Simulation summary

* free-standing (211) slab of antipolar orthorhombic (Pbca) HfO$_{2}$ with 3 cation layers, indexed with a = 10.0 Å, b = 5.2 Å, c = 5.0 Å, no adsorbates: r2SCAN+rVV10 (remark: not checked against measurements) mean interplanar spacing of cation planes 1 and 2 over both film surfaces, indexed from each surface inwards 2.945 angstrom